compound; system; theory; electron band mass [m0]; experiment
brookite titania; biaxially strained by -0.8% in the (010) plane; DFT-PBEsol; 1.52; unstrained TiO2 (anatase, I41/amd): electron mass = 1 m_e (single crystal)